Simulation summary

DFT (PBEsol) gives YAgSe2 (space group P3m1) an atomic volume of 25.2 Å^3/atom.